Calculated properties

r2SCAN run on tetragonal PdBe12 (I4/mmm) finished: elastic constant (C11) = 328 GPa, elastic constant (C12) = 40.7 GPa, elastic constant (C13) = 28.3 GPa, elastic constant (C33) = 316 GPa, elastic constant (C44) = 32.1 GPa, elastic constant (C66) = 126 GPa
r2SCAN run on anyuiite (AuPb2) finished: mean Bader charge (Au) = -0.59 e, mean Bader charge (Pb) = 0.29 e
r2SCAN run on D023 Pd3Tl finished: volume = 16.5 Å³ per atom
r2SCAN run on Sc3HfC2Se2 (P3m1) finished: unscreened plasma energy of free electrons = 2.98 eV, least unscreened plasma energy over polarisations = 0.65 eV, lowest plasmon = 1.03 eV, interband onset = 0.35 eV, width of clear window above plasmon = 0.36 eV, sunlight absorbed by an opaque piece = 62 %
r2SCAN run on CaNiCuSi2 (I-4m2) finished: states at the Fermi level = 0.48 per eV per atom
r²SCAN+rVV10 shifted to the HSE06 gap run on triclinic Ag14Mg2Te9 (P-1) finished: computed onset above band gap = 0.04 eV, onset of direct absorption at 10 per μm = 1.92 eV, direct absorption at 589 nm = 15 per μm, efficiency of an ideal solar cell 0.5 μm thick by direct absorption = 20.3 %
r2SCAN run on RbNbF6 (R-3) finished: nearest neighbours (Nb–F) = 1.91 Å, nearest neighbours (Rb–F) = 2.95 Å
r2SCAN run on Ca2Ni4GeP3 (P-4m2) finished: interband ε2 (3 eV) = 5.9, interband ε2 (5 eV) = 8.8
HSE06 run on monoclinic CuNiFe4O8 (C2/m) finished: sizes of the largest moments within atomic spheres (Fe) = 4.00 μB, sizes of the largest moments within atomic spheres (Ni) = 1.67 μB, sizes of the largest moments within atomic spheres (Cu) = 0.72 μB
r2SCAN run on tetragonal Y2Pt2In (P4/mbm) finished: absorption of a small sphere in water (400 to 700 nm) = 18 μm²/μm³, absorption of a small sphere in water (700 to 1350 nm) = 6.5 μm²/μm³
r²SCAN+rVV10 run on monoclinic K2LaPaSe4 (P2/m) finished: mean Bader charge (K) = 0.79 e, mean Bader charge (La) = 1.80 e, mean Bader charge (Pa) = 1.94 e, mean Bader charge (Se) = -1.33 e
r2SCAN run on rhombohedral Y6MoO12 (R-3) finished: gap slope with pressure = -12.2 meV/GPa, computed gap slope with log volume = 1.90 eV, computed least direct gap slope with log volume = 2.00 eV, hydrostatic bulk modulus = 155 GPa
r2SCAN run on rhombohedral Sr2LuSbO6 (R-3) finished: electrons per atom (filled shells, Lu 5d) = 1.3, band centre from the valence band top (filled shells, Lu 5d) = -2.52 eV, electrons per atom (filled shells, Lu 4f) = 14, band centre from the valence band top (filled shells, Lu 4f) = -1.32 eV, electrons per atom (filled shells, Sb 5s) = 0.7, band centre from the valence band top (filled shells, Sb 5s) = -7.43 eV
r2SCAN run on monoclinic La6NiAu2N (P2_1/c) finished: volume = 27.7 Å³ per atom
r2SCAN run on Ca3Cu2Zn3 (Cmcm) finished: electrons per atom (filled shells, Cu 3d) = 9.9, band centre from the Fermi level (filled shells, Cu 3d) = -3.06 eV, electrons per atom (filled shells, Zn 3d) = 10, band centre from the Fermi level (filled shells, Zn 3d) = -7.39 eV
r2SCAN run on rhombohedral ordered Na0.5Li0.5CdF3 (R3) finished: distance to the next valence band = 0.00 eV
r2SCAN run on orthorhombic Sr2Ca5Sn3N2 (Cmmm) finished: states at the Fermi level = 0.15 per eV per atom
r2SCAN run on tetragonal Hf2FeNiBi2 (I-42d) finished: computed least direct gap = 1.16 eV, computed band gap with spin-orbit coupling = 0.69 eV
r²SCAN+rVV10 run on orthorhombic C8H12CoN2O4S (Pmc2_1) finished: mean Bader basin volume (N) = 11.8 Å³, mean Bader basin volume (H) = 5.7 Å³, mean Bader basin volume (Co) = 9.7 Å³, mean Bader basin volume (C) = 10.4 Å³, mean Bader basin volume (O) = 14.7 Å³, mean Bader basin volume (S) = 3.5 Å³
r²SCAN+rVV10 run on orthorhombic La3AlSe6 (Cmc2_1) finished: elastic constant (C44) = 18.2 GPa, elastic constant (C55) = 17.6 GPa, elastic constant (C66) = 19.6 GPa
r2SCAN run on tetragonal Ti3Ge (I-4) finished: shear modulus = 64.0 GPa, Young's modulus = 164 GPa, Poisson ratio = 0.28, density = 5.36 g/cm³, hydrostatic bulk modulus = 127 GPa, universal anisotropy index = 0.32
r2SCAN run on CsH3P2O7·H2O (P-1) finished: mean Bader charge (Cs) = 0.93 e, mean Bader charge (H) = 0.65 e, mean Bader charge (P) = 3.87 e, mean Bader charge (O) = -1.49 e
r2SCAN run on Tl3Pb4 (I4/mmm) finished: electrons per atom (filled shells, Pb 6p) = 2.1, band centre from the Fermi level (filled shells, Pb 6p) = -2.68 eV
r2SCAN run on cubic La7Ag (Fm-3m) finished: mean Bader charge (La) = 0.21 e, mean Bader charge (Ag) = -1.45 e